Computed values

VCo2Si3 [R3m], Ir substituting for Co (next to 5 Si and 3 V), 1 in 8 by r2SCAN → ΔE_sub -0.20 eV
Mg4AuCu [I422], Mn substituting for Cu, 1 in 4 by HSE06 (remark: doubtful: it includes the strain energy of another functional's geometry) → ΔE_sub 0.82 eV
Ba₃In₂P₄ [C2/c, No. 15], substitutional Cd on the In site (Cd_In), 1-in-8 replacement by PBEsol → ΔE_sub 0.86 eV
Cu₂O₃Si [Cmc2₁, No. 36], substitutional Al on the Si site (Al_Si), 1-in-6 replacement by PBEsol → ΔE_sub 0.32 eV
AsNb₁₀Sn₃Ta₂ [Pmmm, No. 47], substitutional Pb on the Sn site (Pb_Sn) (next to 10 Nb and 2 Ta), 1-in-6 replacement by PBEsol → ΔE_sub 1.19 eV
CNNaS [Pnma, No. 62], substitutional P on the S site (P_S), 1-in-8 replacement by HSE06 → ΔE_sub 2.24 eV
Ta2WSe4Te2 [P3m1], I substituting for Se (site 2 of 4), 1 in 16 by LDA (remark: doubtful: it includes the strain energy of another functional's geometry) → ΔE_sub -0.38 eV
PtS₈SnZr₂ [P3̄m1, No. 164], substitutional Rh on the Pt site (Rh_Pt), 1-in-4 replacement by r2SCAN+rVV10 → ΔE_sub 0.48 eV
GaIn₅P₃Sb₃ [P3m1, No. 156], substitutional Se on the Sb site (Se_Sb) (site 1 of 3), 1-in-9 replacement by SevenNet-l3i5+D3(BJ) (machine-learned potential) → ΔE_sub -0.97 eV
GeS₂ [I4̄2d, No. 122], substitutional W on the Ge site (W_Ge), 1-in-10 replacement by LDA (remark: doubtful: it includes the strain energy of another functional's geometry) → ΔE_sub 1.01 eV
galena (PbS) [Fm-3m], Rh substituting for Pb, 1 in 16 by PET-OMat-S (machine-learned potential) → ΔE_sub 2.22 eV
CN₅NbZr₅ [P4/mmm, No. 123], substitutional Ta on the Nb site (Ta_Nb), 1-in-4 replacement by HSE06 → ΔE_sub 0.23 eV
Ge₁₁Sn [P1, No. 1], substitutional Al on the Ge site (Al_Ge) (site 9 of 11), 1-in-33 replacement by PET-MAD-S 1.6 (machine-learned potential) → ΔE_sub -0.23 eV
Sc₂SrTe₄ [P2₁/m, No. 11], substitutional Ag on the Sr site (Ag_Sr), 1-in-4 replacement by PET-MAD-S 1.6 (machine-learned potential) → ΔE_sub 4.35 eV
C40 CrSi₂, substitutional Y on the Cr site (Y_Cr), 1-in-9 replacement by AM05 (remark: doubtful: it includes the strain energy of another functional's geometry) → ΔE_sub 3.49 eV
Cu₄Hf₃Si₄ [C2/m, No. 12], substitutional As on the Si site (As_Si) (3-fold site), 1-in-12 replacement by PBEsol → ΔE_sub 0.50 eV